Calculated properties

Compound, Symmetry, System, Theory, Result
Cd7HgS7Se, R3m, -, Stillinger-Weber (force field), frequency of the lowest Γ-point optical mode (negative values denote imaginary frequencies) 29.73 cm-1
In4SSe5, No. 12, -, PET-OMAD-S (machine-learned potential), frequency of the lowest Γ-point optical mode (negative values denote imaginary frequencies) -60.23 cm-1
Pd12CoSn3, No. 123, -, MACE-MPA-0 (machine-learned potential), frequency of the lowest Γ-point optical mode (negative values denote imaginary frequencies) 49.69 cm-1
Ba3SiCl2, No. 71, -, PET-MAD-S 1.6 (machine-learned potential), frequency of the lowest Γ-point optical mode (negative values denote imaginary frequencies) 55.17 cm-1
NaZn2AlSe4, No. 121, -, PET-OMat-S (machine-learned potential), frequency of the lowest Γ-point optical mode (negative values denote imaginary frequencies) 57.57 cm-1
Ba4Ta2O9, P63/m, +1.2% uniaxial strain along [1-100], r2SCAN, frequency of the lowest Γ-point optical mode (negative values denote imaginary frequencies) 37.99 cm-1; average high-frequency dielectric constant 3.633; static refractive index n(0) averaged over directions 1.906
MgCdHg2S4, No. 99, -, PET-MAD-S 1.6 (machine-learned potential), frequency of the lowest Γ-point optical mode (negative values denote imaginary frequencies) 36.68 cm-1
W5Mn3, No. 139, -, MACE-MPA-0 (machine-learned potential), frequency of the lowest Γ-point optical mode (negative values denote imaginary frequencies) 92.67 cm-1